vdW-DF2 predicts that Pt<sub>2</sub>TeSCl<sub>4</sub> [#1] has a hole eff. mass (directional harmonic avg.) of 1.283 mₑ.